Calculated properties

α-cristobalite SiO₂(101) with 4.9 Q³ silanols/nm², N atom (in C4H11NSi; bonded to 2 C and Si; accepting an H bond from O) of the adsorbed product of the step O-SiMe2(NMe2)* + H → O-SiMe2(NMeCH2)* + H2 (earlier: SiMe2(NMe2)2 binds at O-H and loses NMe2 as HNMe2), adsorbate coverage of 0.61 per nm² | PBEsol ΔSCF on r²SCAN+rVV10 geometries (remark: its lab check passed, but had no case like this; the product may have lower forms) | core-level N 1s binding energy (from the vacuum level of the adsorbate-free surface, calibrated to one measured line) 404.96 eV
bare Rh(111), N atom (bonded to 2 C and Si, and to Rh of the surface; one of 2 alike) of intact adsorbed SiH(NMe2)3, coverage 1.01 per nm² | PBEsol ΔSCF on r²SCAN+rVV10 geometries (remark: its lab check passed, but had no case like this; partly dissociated, with a bond stretched by over 18%; at best metastable, as a reacted form is lower) | core-level N 1s binding energy (from the Fermi level, calibrated to one measured line) 398.38 eV
bare Ru(0001), N atom (bonded to O, and to 3 Ru of the surface) of intact adsorbed NO, coverage 0.99 per nm² | PBEsol ΔSCF on r²SCAN+rVV10 geometries | core-level N 1s binding energy (from the Fermi level, calibrated to one measured line) 400.03 eV
clean TiN(100), surface N atom (bonded to 5 Ti, and to Zr of the adsorbate; 0.1 Å above the adsorbate-free surface's top heavy atom) beside intact adsorbed Zr(NMe2)4, adsorbate coverage of 0.86 per nm² | r²SCAN ΔSCF on r²SCAN+rVV10 geometries (remark: its lab check passed, but had no case like this) | core-level N 1s binding energy (from the Fermi level, calibrated to one measured line) 397.19 eV | core-level N 1s binding-energy shift (relative to the substrate's own line) -0.03 eV | initial-state part of the N 1s shift (relative to the substrate's own line) 0.01 eV | final-state (screening) part of the N 1s shift (relative to the substrate's own line) -0.04 eV
clean β-Si₃N₄(101̄0) slab, surface N atom (bonded to 3 Si; 0.4 Å below the surface's top heavy atom; one of 12 alike) | r²SCAN ΔSCF on r²SCAN+rVV10 geometries (remark: its lab check passed, but had no case like this) | core-level N 1s binding energy (from the vacuum level, calibrated to one measured line) 403.96 eV | core-level N 1s binding-energy shift (relative to the substrate's own line) 0.44 eV | initial-state part of the N 1s shift (relative to the substrate's own line) 0.35 eV | final-state (screening) part of the N 1s shift (relative to the substrate's own line) 0.09 eV
gaseous bis(bis(trimethylsilyl)amido)tin (Sn(hmds)2), N atom (bonded to 2 Si and Sn; one of 2 alike), isolated-molecule calculation | r²SCAN ΔSCF on r²SCAN+rVV10 geometries | core-level N 1s binding energy (from the vacuum level, calibrated to one measured line) 401.91 eV | core-level N 1s binding-energy shift (relative to N bonded to 3 H in gaseous NH3) -3.61 eV | initial-state part of the N 1s shift (relative to N bonded to 3 H in gaseous NH3) -0.72 eV | final-state (screening) part of the N 1s shift (relative to N bonded to 3 H in gaseous NH3) -2.89 eV
hydroxylated (1̄11) surface of monoclinic HfO₂ with 2.3 terminal and 2.3 bridging OH groups per nm², N atom (in C8H25N4Sn; bonded to 2 C and Sn) of reacted Sn(NMe2)4 (turned into C8H25N4Sn (with H from the slab, on Hf and O)), adsorbate coverage of 0.76 per nm² | HSE06 ΔSCF on r²SCAN+rVV10 geometries (remark: its lab check passed, but had no case like this; other products may be lower) | core-level N 1s binding energy (from the vacuum level of the adsorbate-free surface, calibrated to one measured line) 403.23 eV
hydroxylated bixbyite Y₂O₃(111) surface with 3.1 bridging OH groups per nm², N atom (in C6H6N; bonded to H and C, and to Y of the surface) of the adsorbed product of the step OH* + aniline → NHPh* + H2O, adsorbate coverage of 0.52 per nm² | r²SCAN ΔSCF on r²SCAN+rVV10 geometries (remark: its lab check passed, but had no case like this; the product may have lower forms) | core-level N 1s binding energy (from the vacuum level of the adsorbate-free surface, calibrated to one measured line) 401.48 eV
dimerized Si(100) (2×1) with a monolayer of H, one on each dimer atom, N atom (in C3H8N; bonded to 2 C, and to Si of the surface) of the adsorbed product of the step Si-H* + Hf(NEtMe)4 → Si-NEtMe* + HfH(NEtMe)3, adsorbate coverage of 0.85 per nm² | r²SCAN ΔSCF on r²SCAN+rVV10 geometries (remark: the product may have lower forms) | core-level N 1s binding energy (from the vacuum level of the adsorbate-free surface, calibrated to one measured line) 402.70 eV
Mo(110) (clean surface), N atom (bonded to N and O, and to 2 Mo of the surface) of intact adsorbed N2O, adsorbate coverage of 0.89 per nm² | PBEsol ΔSCF on r²SCAN+rVV10 geometries (remark: at best metastable, as a reacted form is lower) | core-level N 1s binding energy (from the Fermi level, calibrated to one measured line) 400.07 eV
distorted form of the adsorbate-free c-TaN(100) surface, surface N atom (bonded to 5 Ta, and to Hf of the adsorbate; 0.5 Å below the adsorbate-free surface's top heavy atom) beside intact adsorbed HfCl4, adsorbate coverage of 0.65 per nm² | r²SCAN ΔSCF on r²SCAN+rVV10 geometries (remark: its lab check passed, but had no case like this; the thin slab distorts; the surface is metastable, as it has a lower form; the slab is probably too thin, so it may be 0.4 eV off) | core-level N 1s binding energy (from the Fermi level, calibrated to one measured line) 398.31 eV | core-level N 1s binding-energy shift (relative to the substrate's own line) -0.11 eV | initial-state part of the N 1s shift (relative to the substrate's own line) -0.18 eV | final-state (screening) part of the N 1s shift (relative to the substrate's own line) 0.07 eV
Co(0001) (clean surface), N atom (bonded to H and 2 C, and to Co of the surface) of intact adsorbed pyrrole, adsorbate coverage of 1.19 per nm² | PBEsol ΔSCF on r²SCAN+rVV10 geometries (remark: its lab check passed, but had no case like this) | core-level N 1s binding energy (from the Fermi level, calibrated to one measured line) 400.18 eV
ZrO₂(1̄11) (monoclinic, clean surface), N atom (in C6H18HfN3; bonded to 2 C and Hf, and to Zr of the surface; one of 2 alike) of the adsorbed product of the step Hf(NMe2)4 → Hf(NMe2)3* + NMe2*, adsorbate coverage of 0.75 per nm² | PBEsol ΔSCF on r²SCAN+rVV10 geometries (remark: its lab check passed, but had no case like this; the product may have lower forms) | core-level N 1s binding energy (from the vacuum level of the adsorbate-free surface, calibrated to one measured line) 403.19 eV
uncovered (111) face of CoSi₂ with a terminal silicon–cobalt–silicon trilayer, N atom (bonded to H, C and Si, and to Si of the surface) of intact adsorbed SiH2(NHtBu)2, adsorbate coverage of 0.91 per nm² | PBEsol ΔSCF on r²SCAN+rVV10 geometries (remark: its lab check passed, but had no case like this; at best metastable, as a reacted form is lower) | core-level N 1s binding energy (from the Fermi level, calibrated to one measured line) 399.23 eV
(OH + H)/GaN(101̄0) (one Ga-OH bond per top Ga, one N-H bond per top N), surface N atom (bonded to 4 Ga; 2.6 Å below the surface's top heavy atom; one of 6 alike) | HSE06 ΔSCF on r²SCAN+rVV10 geometries (remark: its lab check passed, but had no case like this) | core-level N 1s binding energy (from the vacuum level, calibrated to one measured line) 402.42 eV | core-level N 1s binding-energy shift (relative to the substrate's own line) 0.10 eV
0.25 ML O(fcc)/Ir(111)-(2×2), N atom (in N2; bonded to N) of reacted N2O (split into N2 (on Ir) and O (on Ir)), adsorbate coverage of 0.98 per nm² | RPBE ΔSCF on r²SCAN+rVV10 geometries (remark: other products may be lower) | core-level N 1s binding energy (from the Fermi level, calibrated to one measured line) 398.86 eV
amorphous Al₂O₃ with 7.2 OH groups/nm², N atom (bonded to 2 H and C, and to Al of the surface) of intact adsorbed BuNH2, adsorbate coverage of 0.90 per nm² | r²SCAN ΔSCF on r²SCAN+rVV10 geometries (remark: one small patch, and a learned potential made the glass; the surface is metastable, as it has a lower form) | core-level N 1s binding energy (from the vacuum level of the adsorbate-free surface, calibrated to one measured line) 406.02 eV
gaseous bis(dimethylamino)dimethylsilane (SiMe2(NMe2)2), N atom (bonded to 2 C and Si; one of 2 alike), isolated molecule | RPBE ΔSCF on r²SCAN+rVV10 geometries | core-level N 1s binding energy (from the vacuum level, calibrated to one measured line) 403.60 eV | core-level N 1s binding-energy shift (relative to N bonded to 3 H in gaseous NH3) -1.92 eV
clean AlN(101̄0), N atom (in C6H18HfN3; bonded to 2 C and Hf) of the adsorbed product of the step Hf(NMe2)4 → Hf(NMe2)3* + NMe2*, adsorbate coverage of 1.08 per nm² | PBEsol ΔSCF on r²SCAN+rVV10 geometries (remark: its lab check passed, but had no case like this; the product may have lower forms) | core-level N 1s binding energy (from the vacuum level of the adsorbate-free surface, calibrated to one measured line) 403.15 eV | core-level N 1s binding-energy shift (relative to the substrate's own line) 1.79 eV
coherently strained Al₀.₅Ga₀.₅N on GaN(0001), mean line of the regular N atoms inside the Al0.5Ga0.5N in a stack | r²SCAN ΔSCF on HSE06 geometries (remark: one small model of the interface; the alloy is an ordered stand-in; includes this model's interface dipole) | core-level N 1s binding energy (from the valence band maximum of GaN, calibrated to one measured line) 395.62 eV
m-HfO₂(001) with TiN(111) top and bottom electrodes, mean line of the regular N atoms inside the electrode in a stack | r²SCAN ΔSCF (remark: one small model of the interface) | core-level N 1s binding energy (from the Fermi level, calibrated to one measured line) 397.08 eV
bare amorphous InGaZnO₄ substrate, N atom (bonded to 2 C and In, and to In of the surface) of intact adsorbed In(NMe2)3, adsorbate coverage of 0.86 per nm² | r²SCAN ΔSCF on r²SCAN+rVV10 geometries (remark: its lab check passed, but had no case like this; one small patch, and a learned potential made the glass) | core-level N 1s binding energy (from the vacuum level of the adsorbate-free surface, calibrated to one measured line) 404.12 eV